The reaction P-O + NH3 → P-NH2 + H-O of one molecule with one P-O bond in Si28B6P4O75 model of BPSG with three B and two P for every 14 Si (at a representative 1.58 Å P–O bond, with the attacked P coordinated by 4 O, and the leaving O by 1 B and 1 P at 140° to that bond) was studied in PBE0-D3(BJ) on r²SCAN+rVV10 geometries (remark: not checked against measurements; the glass is a bond-switching model; other bonds change too), where its initial-state energy (molecule next to the bond) referenced to the free gas and the bare glass equals -0.79 eV.
Within r²SCAN-D4//ωB97X-D3(BJ), the gas-phase dissociative ionization e⁻ + NF2Cl → NF2 + Cl⁺ + 2 e⁻ (remark: not checked against measurements) is found to have a 0 K thermochemical limit for the reaction of 14.47 eV.
The reaction N-H* + Ru(C6H6)(chd) → N-Ru(chd)(C6H6·H)* (Ru(C6H6)(chd) = (benzene)(1,3-cyclohexadiene)ruthenium) on AlN(0001), with NH2 on three in four of the top Al atoms and NH3 on the rest (1.00 nm² cell, gas at 10 Pa) was studied in transition-state theory on r²SCAN+rVV10 (remark: this method missed its lab check on sticking probabilities; a higher saddle may lie on the way; a lower path may exist; the polar slab has an unscreened field; with estimated vibrations), where its log10(ν / s⁻¹) of the reaction out of the adsorbed state at 250 °C equals 11.7 and its log10 of the forward rate constant from the adsorbed state (s⁻¹) at 250 °C equals -20.7.
Within ωB97X-D3(BJ), gaseous SiH2MeCl (name: chloro(methyl)silane) is found to have an E_ZPE of 1.519 eV, a lowest normal-mode frequency (harmonic) of 168 cm^-1 and a highest harmonic frequency of 3158 cm^-1.
The reaction O-H* + Ru(EtCp)2 → O-Ru(EtCp)* + EtCpH (Ru(EtCp)2 = bis(ethylcyclopentadienyl)ruthenium) at a full inhibitor layer of butanethiol (bound by BuSH + OH* → C4H9S* + H2O; 5.2 per nm²), less one molecule per cell, on OH-terminated amorphous InGaZnO4 (6.9 OH nm⁻²) (surface cell area 1.16 nm²) was studied in r²SCAN+rVV10 (remark: not checked against measurements; a spectator ligand has slipped on or left its metal; one patch of a glass that a learned potential made; the reference layer relaxed to a lower form; the slab has a lower form), where its final-state energy with products adsorbed, relative to reactants at infinite separation equals 3.15 eV.
Within r²SCAN+rVV10, monoclinic (P21/c) HfO2 with La on 6.25% of the cation sites and Nb on 6.25% of the cation sites (stress-free, one quasi-random Hf28La2Nb2O64 cell) is found to have an average effective coordination number of La of 6.7, a mean bond length around La of 2.348 Å, an average effective coordination number of Hf of 6.7, a mean bond length around Hf of 2.129 Å, an average effective coordination number of Nb of 6.4 and a mean bond length around Nb of 2.042 Å.
Within r²SCAN-D4//PBE0-D3(BJ), the gas-phase reaction Cu(dmae) → Cu + dmae (dmae: 2-dimethylaminoethoxo) (remark: not checked against measurements) is found to have a bond dissociation enthalpy (BDE) at 298 K of 277.1 kJ/mol.
Within PBEsol ΔSCF on r²SCAN+rVV10 geometries, a C atom (in C10H10Ru; bonded to H and 2 C, and to Si of the surface) of reacted RuCp2 (rearranged) on bare NiSi(010), in the setting Pnma, whose b is the shortest axis (coverage 0.89 per nm²) (remark: its lab check passed, but had no case like this; the thin slab distorts; the surface is metastable, as it has a lower form; other products may be lower) is found to have a C 1s binding energy (referenced to the Fermi level, calibrated to one measured line) of 284.55 eV.
Within r²SCAN, wurtzite AlN with 25% Sc on the cation sublattice ((0001) layer biaxially strained by -1%, one Al36Sc12N48 quasirandom cell, no configurational averaging) (remark: the same calculation in r2SCAN+rVV10 missed its lab check) is found to have an ε∞ perpendicular to c of 4.75 and an out-of-plane optical dielectric constant (parallel to c) of 4.97.
Within r²SCAN, an O atom (bonded to 3 In; 3.83 Å from the defect) at interstitial H (charge -1; as H on metal; nearest metals In at 1.9 Å, In at 2.0 Å, Ga at 3.2 Å, Ga at 3.3 Å and In at 3.3 Å) in a-InGaZnO (In:Ga:Zn = 2:1:1) (remark: such values missed their lab check; a learned potential made the glass; usually not the lowest form at this charge) is found to have an oxygen-17 quadrupolar coupling C_Q of 3.30 MHz and a ηQ of 0.33.
Mo(110): Si2* → 2 Si* was studied in RPBE//rev-vdW-DF2 (remark: the saddle is mainly another motion than the bond's breaking), where its Ea from the adsorbed reactant equals 0.70 eV.
An O atom (neighbours Ga at 1.84 Å (which has 4 O), In at 2.19 Å (6 O), In at 2.28 Å (6 O), Zn at 2.35 Å (5 O); 2.68 Å from the defect) at an O vacancy (charge +2; the missing O was bonded to 2 In and 1 Zn; nearest metals Zn at 2.2 Å, In at 2.3 Å, In at 2.7 Å, Zn at 3.2 Å and In at 3.3 Å) in a-InGaZnO (In:Ga:Zn = 5:1:3) (broadened by 1 eV, energy scale aligned to the experimental peak of ZnO) was studied in r²SCAN with half a core hole (remark: such values missed their lab check; a learned potential made the glass), where its onset energy of the oxygen K-edge NEXAFS spectrum at the 0.25 Mb level equals 532.04 eV, its normalized first moment of the O K-edge XAS spectrum over 528–548 eV equals 538.22 eV, its X-ray absorption peak energy Ep (O K edge, 1st of 2 peaks) equals 534.6 eV and its hν at the 2nd of 2 O K-edge absorption maxima equals 539.1 eV.
Within PBEsol, Ni2HfSb in No. 194 (DFT-r2SCAN optimised crystal structure) is found to have an a-axis ρ₀λ figure of merit in the constant-mean-free-path approximation of 11.9 ×10⁻¹⁶ Ω m², a resistivity–mean free path product for transport along c, constant-λ approximation of 32.7 ×10⁻¹⁶ Ω m² and a ρ·λ (constant-MFP model, with ρ taken as 3/Tr σ) of 15.1 ×10⁻¹⁶ Ω m².
Within r²SCAN+rVV10, an unsupported (111) nanosheet comprising 5 cationic layers of c-ZrO2 (Fm-3m) (at -3% biaxial strain, bare, held to its symmetry) (remark: this method missed its lab check; keeps its phase only while its symmetry is held) is found to have a percent change in the distance between cation planes 1 and 2 with respect to the bulk (counting inward from each surface and averaging the two) of -1.3 % and a percent change in the distance between cation planes 2 and 3 with respect to the bulk (counting inward from each surface and averaging the two) of 0.3 %.
Within CCSD(T)//ωB97X-D3(BJ), e + TiF3(OH) → OH + TiF3+ + 2e (dissociative ionization, gas phase) (remark: not checked against measurements) is found to have a 0 K thermochemical limit for the reaction of 14.06 eV.
the reaction dmpd* → CH3C(CH)CHC(CH2)CH3* + H* on Ru(10-15) (dmpd: 2,4-dimethylpentadienyl) was studied in rev-vdW-DF2 (remark: this method missed its lab check), where its Ea from the adsorbed reactant equals 0.79 eV.
An O atom (neighbours Ga at 1.84 Å (which has 4 O), Ga at 1.88 Å (4 O), Ga at 1.95 Å (5 O); 2.58 Å from the defect) at interstitial H (charge -1; as H on metal; nearest metals Ga at 1.6 Å, Ga at 2.5 Å, Ga at 2.6 Å, Ga at 2.8 Å and Ga at 3.7 Å) in Ga2O3 with an amorphous structure was studied in LAK on r²SCAN geometries (remark: such values missed their lab check; a learned potential made the glass; usually not the lowest form at this charge; includes a lasting rearrangement of the glass), where its oxygen-17 quadrupolar coupling C_Q equals 5.84 MHz and its ηQ equals 0.36.
The N(O)–H(i) pair in α-alumina (charge +1, spin 1/2, about C1 symmetry, nucleus: N with 1 H at 1.03 Å and 4 Al at 1.93 to 2.22 Å, part of the defect and with the most spin) was studied in PBEsol on HSE06 geometries, where its a_iso(¹⁴N) equals 12.1 MHz, its nitrogen-14 anisotropic hyperfine parameter (A∥ − a)/2 equals 27.4 MHz, its ¹⁴N nuclear quadrupole coupling constant equals 3.50 MHz and its integrated spin magnetization in the atom's Voronoi volume equals 0.514 electrons.
Within HISS, interstitial O in amorphous In-Ga-Zn oxide (In:Ga:Zn = 10:1:1) (at a site where it rests at charge 0 as a peroxide ion, with O bonded to In at 2.28 Å, In at 2.28 Å, and O bonded to Ga at 1.92 Å, In at 2.23 Å, In at 2.60 Å, Fermi level at the conduction band minimum, against ½O2) (remark: a learned potential made the glass; not checked against measurements, and a related check on crystals missed; one site in one model) is found to have a defect formation energy E^f[X^q] for q = 0 of 0.93 eV.
Within ωB97M-V/C-PCM//B3LYP-D4 with no outer waters, the formation of [Sb(C5H7O2)(OH)2] and H2O from [Sb(OH)3] and C5H8O2 in aqueous solution (ligand, in any protonation state: acetylacetonate) (remark: not checked against measurements, and ωB97M-V/SMD's mean absolute error on binding constants is 8.1 log units) is found to have a common logarithm of the reaction equilibrium constant at 25 °C of -1.5.
Cl(i) in Zr4Al3 in No. 191 was studied in RPBE (remark: not checked against measurements; a host atom left its site as it relaxed), where its defect formation energy relative to the lowest-energy Cl site at the Zr-rich limit where a native defect becomes spontaneous equals 1.56 eV, its defect formation energy relative to the lowest-energy Cl site at the Al-rich limit where a native defect becomes spontaneous equals 1.12 eV and its formation energy above that of the most favorable Cl site, for chemical potentials at the middle of their allowed range equals 0.76 eV.
oxygen vacancy near the a-HfO2/a-InGa3Zn2O8 interface (z = 4.4 Å into a-HfO2 (z = 0 at interface 1), bonding neighbors: 3 Hf) was studied in HSE06 (remark: one site in one model; shallow levels aren't counted; the defect moves or rebonds away from this site; a lower structure may be missing), where its stable defect charge from VBM to CBM of amorphous InGa3Zn2O8 equals 2 e.
an isolated pair of neutral V and Nb atoms (lowest electronic state found, head-on collision, by centre-of-mass energy) was studied in scalar-relativistic CCSD(T) (remark: not checked against measurements), where its distance of closest approach at 1 eV equals 1.531 Å, its distance of closest approach at 3 eV equals 1.480 Å, its distance of closest approach at 10 eV equals 1.368 Å, its distance of closest approach at 30 eV equals 1.213 Å, its distance of closest approach at 100 eV equals 0.999 Å and its distance of closest approach at 1000 eV equals 0.581 Å.
Within harmonic transition-state theory on optB88-vdW//rev-vdW-DF2, the decomposition of adsorbed Ir(cyclo[C(CH2)CHCHCHCH])(1,5-cyclooctadiene) to adsorbed Ir(1,5-cyclooctadiene) and adsorbed cyclo[C(CH2)CHCHCHCH] on the (211) surface of iridium (cod: 1,5-cyclooctadiene) (remark: the same calculation in rev-vdW-DF2 missed its lab check on barriers) is found to have a log10 kf(200 °C) in s⁻¹ of 9.7, a log10 kf(300 °C) in s⁻¹ of 10.3, a log10 kf(400 °C) in s⁻¹ of 10.8 and a log10 of the reverse rate constant in s⁻¹ at 300 °C, per site at unit coverages of -0.7.
Within r²SCAN, interstitial C in monoclinic HfO2 in P21/c (charge +4) (remark: such values missed their lab check, which had only other elements; the frozen core may make Hf's shifts 10 to 20% too large) is found to have a Hf 4f binding energy shift relative to defect-free bulk in the initial-state approximation (single atom 2.6 Å from the defect centre) of 0.87 eV, an initial-state Hf 4f BE shift vs. pristine bulk (one atom at 2.7 Å from the defect center, lower-valued of 2 distinct environments there) of 0.77 eV, an initial-state Hf 4f core-level binding energy shift relative to the pristine crystal for an atom 2.7 Å from the defect center (higher value of 2 inequivalent site types at that distance) of 1.09 eV and a Hf 4f binding energy shift relative to defect-free bulk in the initial-state approximation (single atom 2.8 Å from the defect centre) of 1.07 eV.
Within PBEsol, In migration by the interstitial mechanism in diamond cubic Si in Fd-3m (path: the lowest for long-range travel, charge +1) (remark: a rival form or path lies close; the same calculation in r2SCAN missed its lab check) is found to have a lowest principal value of the migration dipole tensor, P_saddle − ⟨P_ground⟩ with the ground state averaged over its orientations (positive when it dilates the lattice) of -4.1 eV, a second-largest eigenvalue of the migration dipole tensor P_sad − ⟨Pgs⟩, ground state averaged over its orientations, positive sign for dilation of -0.8 eV and a maximum eigenvalue of the elastic dipole difference P_saddle − ⟨Pgs⟩, with ⟨ ⟩ the average over orientations (positive = expansive) of 9.2 eV.
the reaction SbI2(g) + e⁻ → SbI⁺(g) + I(g) + 2e⁻ was studied in CCSD(T)//ωB97X-D3(BJ) (remark: not checked against measurements), where its 0 K thermochemical limit for the reaction equals 9.89 eV.
Within LAK with a full core hole on r²SCAN geometries, an O atom (of a hydroxyl; neighbours Zn at 1.99 Å (which has 4 O), In at 2.16 Å (6 O), In at 2.51 Å (6 O); H at 0.971 Å; 0.97 Å from the defect) at interstitial H (charge +1; as a hydroxyl; nearest metals Zn at 2.3 Å, In at 2.5 Å, Zn at 2.6 Å, In at 2.6 Å and In at 2.8 Å) in a-InGaZnO (In:Ga:Zn = 2:2:1) (remark: such values missed their lab check; a learned potential made the glass) is found to have a defect-induced shift of the same atom's O K-edge onset of 2.14 eV and an E_centroid(with defect) − E_centroid(without defect) for the same atom's O K-edge absorption of 0.96 eV.
Within RPBE//r²SCAN+rVV10, the reaction SiMe2(tBu)(NMe2) → SiMe2(tBu)* + NMe2* (SiMe2(tBu)(NMe2) = (tert-butyl)(dimethylamino)dimethylsilane) on TiN (100), bare (surface cell area 1.16 nm²) (remark: not checked against measurements) is found to have a final-state energy with products adsorbed, relative to reactants at infinite separation of 1.61 eV.
Al-terminated C2/m CuAl(001) with one adsorbed C atom per cell (cut with its top layer 0.22 Å above the next (Al) layer, termination variant 1, 146 Å² surface cell, cell with β = 125°) was studied in LAK + Boltzmann transport (remark: the same calculation in r2SCAN missed its lab check on pure metals; the bare face reconstructs in this cell), where its complement of the specularity parameter, 1 - p (0 for specular scattering) equals 0.690, its dρ/d(1/t) per surface in the thick-film limit, averaged over transport directions equals 16.23 μΩ cm nm, its surface-scattering contribution to the resistivity–thickness product per surface, thick-film limit, current along [010] equals 12.51 μΩ cm nm, its surface-scattering contribution to the resistivity–thickness product per surface, thick-film limit, current along [100] equals 19.93 μΩ cm nm, its σd (diffuse scattering, per defect) equals 17.4 Å² and its excess ρ·t over the clean surface for a normalized defect density of 1 nm⁻² equals 4.08 μΩ cm nm.
gaseous GaHMe (name: hydrido(methyl)gallium) was studied in ωB97X-D3(BJ), where its Ga–H distance (center to ligand) equals 1.598 Å, its distance between the gallium and carbon atoms equals 1.987 Å and its C–Ga–H interatomic angle equals 119 degrees.
anion-substituted WZ ZnO ([Se] = 4.17% of anions) (σ = 0, Zn48O46Se2 supercell) was studied in r²SCAN+rVV10 (remark: not checked against measurements), where its a-axis length equals 3.254 Å and its lattice constant c equals 5.245 Å.